Simulation summary

Compound, Space group, Case, Theory, Remark, Formation energy per atom [eV atom⁻¹]
ScInTeSe, Pm, 1 + 1 superlattice, r2SCAN, doubtful: it includes the strain energy of another functional's geometry, -1.17
AuAg2S2, I4/mmm, -, PBEsol, -, -0.02
monoclinic In2Ga2AsPSb2, P2, 2 + 2 superlattice, r2SCAN+D3(BJ), doubtful: it includes the strain energy of another functional's geometry, -0.26
MoWFe2Pt4, P4/mmm, 1 + 1 superlattice, LDA, -, -0.24
monoclinic Y2Ir2AlGa2, Cm, -, r2SCAN, -, -0.89
cubic RhIn2, Fm-3m, -, PBEsol, -, -0.29
tetragonal TiCo3, I4/mmm, -, r2SCAN, doubtful: it includes the strain energy of another functional's geometry, -0.15
tetragonal Rh4Ni, I4/mmm, -, TM, doubtful: it includes the strain energy of another functional's geometry, 0.03
PtAuIn3, P2/c, 2 + 2 superlattice, PBEsol, -, -0.31
orthorhombic NiRuAl3, Cmmm, 1 + 1 superlattice, r2SCAN, -, -0.61
rhombohedral PdPtZn2O4, R-3m, 1 + 1 superlattice, LDA, doubtful: it includes the strain energy of another functional's geometry, -1.17
trigonal ZnCd5S2Te4, P3m1, -, r2SCAN, -, -0.61
tetragonal ordered InSe0.5S0.5, P4/nmm, 4 + 4 superlattice, PBEsol, -, -0.44
zeta-Ta4C3, -, -, r2SCAN, -, -0.76
Ti2WAl2Ga, C2/m, -, rSCAN, doubtful: it includes the strain energy of another functional's geometry, -0.29
orthorhombic CoNiInBi, Pmn21, -, vdW-DF-C09, -, 0.18
Hf4C2TeSe, R3m, 1 + 1 superlattice, MACE-MPA-0 (machine-learned potential), -, -1.02
orthorhombic Rb4CuAgP2, Amm2, 2 + 2 superlattice, PET-OMAD-S (machine-learned potential), -, -0.29
orthorhombic PbSiGe6C2, Pmm2, 2 + 2 superlattice, r2SCAN, -, 0.43
WC-type ruthenium monocarbide, -, -, RPA@r2SCAN, -, 0.64
orthorhombic CuInSeS, Pmm2, 3 + 3 superlattice, PBEsol, -, -0.45
cubic RhBiS, P213, -, PBEsol, -, -0.48
orthorhombic ordered MoAs0.5P0.5, Pmm2, 3 + 3 superlattice, MACE-MPA-0 (machine-learned potential), -, -0.42
tetragonal LaZnAl2Ge, I4mm, -, MS1, doubtful: it includes the strain energy of another functional's geometry, -0.49
monoclinic Ti6SnGeN2, C2/m, 2 + 2 superlattice, SevenNet-0 (machine-learned potential), -, -1.11
rhombohedral BaHgO2, R-3m, -, RPA@r2SCAN, -, -1.78
orthorhombic RuC2, Pmmn, -, r2SCAN, -, 0.48
trigonal YCu3P2, P-3m1, -, SCAN+rVV10, -, -0.66
SnSi2Ge2C, Pm, 1 + 1 superlattice, HSE06, doubtful: it includes the strain energy of another functional's geometry, 0.38
orthorhombic SnPbBiSbO4Cl2, Amm2, 1 + 1 superlattice, r2SCAN, -, -1.43
monoclinic ScGaGeTe, P2/m, 1 + 1 superlattice, PET-OMat-S (machine-learned potential), -, -0.44
orthorhombic Ba2Ag4Zn2SiGe, Pmm2, 1 + 1 superlattice, r2SCAN, -, -0.22